Formula  Symmetry  System  Functional  Result
rhombohedral SnGeTeS  R3m, rhombohedral  temperature: 300, bands: hse06, carriers: holes, doping: 19  AMSET without the carriers' screening of phonons (r2SCAN's bands fitted to HSE06's, with spin-orbit coupling)  mobility of holes at 300 K by AMSET 198 cm²/(V s); mobility of holes at 300 K by AMSET along the second-best axis 262 cm²/(V s); share of polar phonons in the pure crystal's scattering of holes at 300 K 66 %; rate at which polar phonons scatter holes in the pure crystal at 300 K 25.1 per ps; mobility with 10¹⁹ holes per cm³ at 300 K by AMSET 170 cm²/(V s); conductivity with 10¹⁹ holes per cm³ at 300 K by AMSET 273 S/cm
orthorhombic BHSe  Pnnm, orthorhombic  -  HSE06+D3  theoretical band gap 4.10 eV